First-principles data

β-Si₃N₄(0001) with surface densities of 6.0 NH₂/nm² and 6.0 NH/nm², etch step (*N)SiF3 + HCl(g) + H2O(g) → *NH + H2O(g) + SiClF3(g) (HCl breaking the last Si-N back bond, with H2O as the proton's relay; once the site has reacted with 2 HF; the site also has a dative bond), periodic surface cell, 1.50 nm² in area; RPBE//r2SCAN+rVV10 (remark: r2SCAN+rVV10 missed its lab check on barriers; a higher saddle may lie on the way; other bonds change too; the reference surface relaxed to a lower form; the saddle covers only a later part of the step); intrinsic barrier from the adsorbed state 1.32 eV; TS energy relative to separated reactants 0.67 eV; overall activation energy with desorption included, taken as the largest climb from any state to a later one 1.32 eV
TMS-functionalized amorphous SiO₂ with 2.1 O-TMS groups/nm² and 2.1 OH groups/nm², etch step (*O)3Si(OSi(CH3)3) + HF(g) + H2O(g) → (*O)2SiF(OSi(CH3)3) + *OH + H2O(g) (HF breaking the Si-O back bond, with H2O as the proton's relay), Si center with Si-O distances of 1.59, 1.61, 1.65 and 1.65 Å before reaction, 1.61 Å bond cleaved, 1.45 nm² simulation cell; r2SCAN+rVV10 (remark: this method missed its lab check on barriers; one patch of a glass that a learned potential made; one site of one small amorphous model; the saddle covers only part of the step); ΔE‡ relative to the adsorbed reactants 0.88 eV; barrier height relative to the separated reactants -0.32 eV; activation energy of the reverse reaction starting from the adsorbed products 0.42 eV
Ge(111), with one H on each top Ge atom, etch step Br2(g) → Br (on a further Ge) + Br (on the site's own Ge), with the surface's Ge-Ge and Ge-Ge (the named bond) parted, and Ge-H formed (the first reaction of Br2 near the Ge-Ge back bond of (*Ge)3GeH), 1.25 nm² cell; RPBE//r2SCAN+rVV10 (remark: r2SCAN+rVV10 missed its lab check on barriers; a lower path may exist; another bond may react more easily); ΔE‡ relative to the adsorbed reactants 0.75 eV; barrier height relative to the separated reactants 0.79 eV; reverse activation barrier 0.81 eV; overall activation barrier ΔE‡ (largest uphill difference between any state and a subsequent one) 0.79 eV
Si(111), with one H on each top Si atom, etch step (*Si)GeBr3 + H(g) → *Si• + GeHBr3(g) (H• breaking the last Ge-Si back bond, from the Ge side), 1.15 nm² cell; r2SCAN+rVV10 (remark: this method missed its lab check on barriers; semilocal DFT tends to lower or remove radicals' barriers); intrinsic barrier from the adsorbed state 0.22 eV; TS energy relative to separated reactants 0.16 eV